First-principles data

| crystal | symmetry | functional | E_f [eV per atom] |
|---|---|---|---|
| HgZn3O4 | Pmn21 | DFT (r2SCAN) | -1.27 |